{"compound": "B1 LaAs", "method": "PBE", "N(E) within ~0.4 eV of EF [states/eV per atom]": 0.151}
{"compound": "InGaPSb", "space_group": "P3m1", "system": "Sn at the Ga position (Sn_Ga), +2% biaxial strain in the (0001) plane (indexed on the ordered cell), 1 in 9", "method": "r2SCAN+rVV10+SOC", "N(E) within ~0.4 eV of EF [states/eV per atom]": 0.170}
{"compound": "SrCaZr2Al8", "space_group": "Cm", "system": "neutral interstitial Al (Al_i), calculated in a cell of 36 atoms", "method": "LDA", "N(E) within ~0.4 eV of EF [states/eV per atom]": 0.428}
{"compound": "SnGe7", "space_group": "Amm2", "method": "r2SCAN", "N(E) within ~0.4 eV of EF [states/eV per atom]": 0.038}
{"compound": "γ′-NbCo3", "system": "Zr at the Nb position (Zr_Nb), 1 out of 8", "method": "PBEsol", "N(E) within ~0.4 eV of EF [states/eV per atom]": 1.102}
{"compound": "VSiC2", "space_group": "P3m1", "system": "B at the Si position (B_Si) (site 2 of 2), 1 out of 8", "method": "r2SCAN", "remark": "doubtful: the average over energy may be far from the value at the Fermi level itself, and can even change the other way", "N(E) within ~0.4 eV of EF [states/eV per atom]": 0.358}
{"compound": "TiVCN", "space_group": "P4/mmm", "method": "rev-vdW-DF2", "N(E) within ~0.4 eV of EF [states/eV per atom]": 0.535}
{"compound": "CaZrIn3Sn3", "space_group": "P4mm", "method": "r2SCAN", "N(E) within ~0.4 eV of EF [states/eV per atom]": 0.458}